DFT (r2SCAN) predicts that a Cu–N defect pair (Cu_i–N_O) in m-HfO2 (lowest-energy configuration for each charge state) (remark: not checked against measurements) has a (2+/+) defect level above the top of the valence band of 1.18 eV, a dε(+2/+1)/dP, referenced to the VBM of 3 meV/GPa and a pressure dependence of the (+2/+1) level depth below EC, d(EC − ET)/dP of 3 meV/GPa. DD-RSH-CAM predicts that Cu substituting for Al in α-Al2O3 (space group R-3c, #167) (remark: less sure for a partly filled d or f shell; the host's gap may be too wide; this method missed its lab check) has a (+/0) defect level above the top of the valence band of 1.49 eV, a donor ionization energy (+/0) of 8.49 eV, an acceptor ionization energy (0/-) of 3.32 eV, a (0/-) defect level below the bottom of the conduction band of 6.66 eV, a (-/2-) defect level above the top of the valence band of 7.31 eV and a (-/2-) defect level below the bottom of the conduction band of 2.67 eV. hybrid DFT (HSE06) gives nitrogen incorporated in place of oxygen in an amorphous Ga-Zn-O network (Ga-to-Zn ratio of 2 to 1) (at an O position whose bonds measured 1.85 and 2.03 Å to Ga and 2.12 and 2.15 Å to Zn before the defect was created) (remark: a learned potential made the glass; not checked against measurements, and a related check on crystals missed; one site in one model; includes a lasting rearrangement of the glass) a (+/-) defect level above the top of the valence band of 1.59 eV. DFT (r2SCAN) gives N on O's site next to a vacancy of O in cubic Y2O3 (space group Ia-3) (in its lowest form at each charge) (remark: its two charges lie on unlike sites or axes; not checked against measurements) an acceptor ionization energy (0/-) of 3.83 eV, a dε(0/-1)/dP, referenced to the VBM of 10 meV/GPa and a pressure dependence of the (0/-1) level depth below EC, d(EC − ET)/dP of 17 meV/GPa. In experiments on GaAs (F-43m), the defect level above the valence band is 0.04 eV (for Ge, acceptor, As site) and the defect level above the valence band is 0.04 eV (for Ge, acceptor, Ge on As site). r2SCAN with HSE06 band edges predicts that Ge substituting for As in zinc-blende GaAs (space group F-43m, #216) (remark: spin-orbit coupling matters here, and is left out; may be too deep; only probably shallow; this method missed its lab check) has an acceptor ionization energy (0/-) of 0.12 eV and a (0/-) defect level below the bottom of the conduction band of 1.24 eV. dielectric-dependent range-separated hybrid r2SCAN gives N on S's site beside N on S's site in the same plane in free-standing monolayer 2H-MoS2 (remark: such values missed their lab check) a (+/0) defect level above the top of the valence band of 0.23 eV, a donor ionization energy (+/0) of 2.52 eV, a (+1/0) charge transition level relative to the vacuum level of -6.43 eV, an acceptor ionization energy (0/-) of 1.46 eV, a (0/-) defect level below the bottom of the conduction band of 1.29 eV and a (0/-1) charge transition level relative to the vacuum level of -5.20 eV. r2SCAN+rVV10+SOC gives Cl_Se in free-standing monolayer Janus 2H-MoSSe (remark: such values missed their lab check) a (+/0) defect level above the top of the valence band of 0.99 eV, a donor ionization energy (+/0) of 0.61 eV, a (+1/0) charge transition level relative to the vacuum level of -4.83 eV, an acceptor ionization energy (0/-) of 1.82 eV, a (0/-) defect level below the bottom of the conduction band of -0.23 eV and a (0/-1) charge transition level relative to the vacuum level of -3.99 eV. DD-RSH-CAM predicts that interstitial Cl in CaF2 (space group Fm-3m) (remark: a lower state may be missing; the host's gap may be too wide; this method missed its lab check) has a (+/-) defect level above the top of the valence band of 5.58 eV and a (+/-) defect level below the bottom of the conduction band of 7.77 eV. rev-vdW-DF2 predicts that substitutional Fe on the Se site in freestanding 2H-WSe2 monolayer (remark: such values missed their lab check) has a (+/0) defect level above the top of the valence band of 0.53 eV, a donor ionization energy (+/0) of 1.07 eV, a (+1/0) charge transition level relative to the vacuum level of -4.78 eV, an acceptor ionization energy (0/-) of 1.52 eV, a (0/-) defect level below the bottom of the conduction band of 0.08 eV and a (0/-1) charge transition level relative to the vacuum level of -3.79 eV. DD-r2SCAN predicts that P on Si's site next to a vacancy of O in HfSiO4 (space group I41/amd) (in its lowest form at each charge) (remark: not checked against measurements) has a (-/3-) defect level above the top of the valence band of 6.72 eV, a dε(-1/-3)/dP, referenced to the VBM of 24 meV/GPa and a pressure dependence of the (-1/-3) level depth below EC, d(EC − ET)/dP of 1 meV/GPa. HSE06 + a hydrogenic model with r2SCAN's band mass predicts that Br on O's site in rutile SnO2 (space group P42/mnm) (remark: the host's gap may be too narrow; this method missed its lab check) has a (+/0) defect level above the top of the valence band of 2.84 eV and a donor ionization energy (+/0) of 0.03 eV. hybrid DFT (HSE06) gives Au substituting for Mg in rock-salt MgO (lowest-energy configuration for each charge state) (remark: the spin is unsure; not checked against measurements) a (+/0) defect level above the top of the valence band of 2.41 eV, a dε(+1/0)/dP, referenced to the VBM of 17 meV/GPa and a pressure dependence of the (+1/0) level depth below EC, d(EC − ET)/dP of 47 meV/GPa. r2SCAN+rVV10 on r2SCAN geometries gives normal-density amorphous SiO2 prepared by bond switching with a single Na interstitial (most stable site in each amorphous cell, cell-averaged) (remark: not checked against measurements; the glass is a bond-switching model; charge or spin leaves the guest in some cells) a (+/0) defect level above the top of the valence band of 5.68 eV. hybrid DFT (HSE06) gives Cl substituting for N in ordered Sc0.125Al0.875N (space group Cm, #8) (alloy with ordered site occupancy, 2a crystallographic site with 4 adjacent aluminum atoms, 1.94 Å away on average) (remark: the host's gap may be too narrow) a (2+/0) defect level above the top of the valence band of 4.75 eV and a (2+/0) defect level below the bottom of the conduction band of 0.63 eV. hybrid DFT (HSE06) predicts that C in an interstitial position in BN (space group F-43m, #216) (remark: a lower state may be missing; the host's gap may be too narrow; this method missed its lab check) has a (2+/+) defect level above the top of the valence band of 1.07 eV, a (2+/+) defect level below the bottom of the conduction band of 4.72 eV, a (+/0) defect level above the top of the valence band of 2.39 eV, a donor ionization energy (+/0) of 3.40 eV, an acceptor ionization energy (0/-) of 4.14 eV and a (0/-) defect level below the bottom of the conduction band of 1.65 eV. DFT (r2SCAN) gives interstitial Au in 4H-SiC (space group P63mc) (in its lowest form at each charge) (remark: not checked against measurements) a (2+/+) defect level above the top of the valence band of 0.27 eV, a dε(+2/+1)/dP, referenced to the VBM of 3 meV/GPa and a pressure dependence of the (+2/+1) level depth below EC, d(EC − ET)/dP of 0 meV/GPa.